Compound	Space group	Case	Functional	Remark	Density of states effective mass of holes calculated with the HSE06 hybrid functional [m0]
CuGeAsS	Pmn2_1	carriers: holes	HSE06 with spin-orbit coupling where it matters, at 300 K	-	0.66
CdAlSbTe	R3m	-	HSE06 with spin-orbit coupling where it matters, at 300 K	-	0.35
zinc-blende Ge0.5Si0.5	-	-	HSE06 with spin-orbit coupling where it matters, at 300 K	-	0.53
Ag2CuPS4	I-4	-	HSE06 with spin-orbit coupling where it matters, at 300 K	-	2.03
Zn2Ge2SbP3	C2	-	HSE06 with spin-orbit coupling where it matters, at 300 K	-	0.49
BeGa2S4	I-4	-	HSE06 with spin-orbit coupling where it matters, at 300 K	-	1.34
AgIrS2	P2_1/m	-	HSE06 with spin-orbit coupling where it matters, at 300 K	-	3.54
ordered In0.875Al0.125Sb	F-43m	-	HSE06 with spin-orbit coupling where it matters, at 300 K	-	0.52
YAg3Te3	R-3	-	HSE06 with spin-orbit coupling where it matters, at 300 K	-	0.29
InGa2P3	Cc	-	HSE06 with spin-orbit coupling where it matters, at 300 K	-	0.72
defect chalcopyrite cadmium gallium selenide	-	-	HSE06 with spin-orbit coupling where it matters, at 300 K	-	0.68
chalcopyrite silver aluminum telluride	-	-	HSE06 with spin-orbit coupling where it matters, at 300 K	-	0.51
Ag2Al2Se3S	C2	-	HSE06 with spin-orbit coupling where it matters, at 300 K	-	1.60
BaLaAgTe3	Pnma	-	HSE06 with spin-orbit coupling where it matters, at 300 K	-	0.53
Ag2MgSiTe4	I-4	carriers: holes	HSE06 with spin-orbit coupling where it matters, at 300 K	-	0.61
GaAl2N3	Cm	carriers: holes	HSE06 with spin-orbit coupling where it matters, at 300 K	-	2.55
Ag2ZnSnTeSe3	Cm	-	HSE06 with spin-orbit coupling where it matters, at 300 K	-	0.49
TlPrTe2	R-3m	-	HSE06 with spin-orbit coupling where it matters, at 300 K	without spin-orbit coupling	0.20
stannite CuZn2InS4	-	-	HSE06 with spin-orbit coupling where it matters, at 300 K	-	1.64
ruthenium diselenide	Pa-3	-	HSE06 with spin-orbit coupling where it matters, at 300 K	-	8.87
Cd4BeS5	I-4	-	HSE06 with spin-orbit coupling where it matters, at 300 K	-	1.57
CdAlSbSe	R3m	-	HSE06 with spin-orbit coupling where it matters, at 300 K	-	0.37
CdBeS2	I-42d	-	HSE06 with spin-orbit coupling where it matters, at 300 K	-	0.91
Cu2MgGeSe4	I-42m	-	HSE06 with spin-orbit coupling where it matters, at 300 K	-	0.87